formula; space group; functional; calculated least direct gap [eV]
Ca(NH2)2; P21/c; HSE06; 4.42